Computed values

- LaBi3Se6 in P21/m, Se on Bi's site, site 2e at 0.97 0.25 0.69: r2SCAN+rVV10 with HSE06 band edges (remark: further charges may be stable) (1+/1-) level relative to the valence band maximum 0.74 eV, (1+/1-) level's depth below the conduction band minimum 0.84 eV
- Ge2TeSe in Pm, no. 6, point defect F_Se, growth conditions most conducive to defect formation: r2SCAN+rVV10 with HSE06 band edges formation energy (E_F = E_g/2) 1.18 eV